| Compound | Space group | Theory | Remark | r2SCAN dissociative adsorption energy of H2 (adjacent fragments) [eV] |
|---|---|---|---|---|
| CdIn2GeAs4(102) slab | I-4 | r2SCAN | on the second side of (102), next to As and Ge | -0.70 |
| C40 TaGe2(11-21) slab | - | r2SCAN | on (11−21), next to Ge and Ta | -0.13 |